DFT (r2SCAN) run on Ru3MoV2 (No. 123) finished: real permittivity ε′ at 633 nm = 4.3, imaginary permittivity ε″ at 633 nm = 42
DFT (r2SCAN) run on V2CsTeO8 (No. 147) finished: formation energy from the elements = -2.05 eV atom⁻¹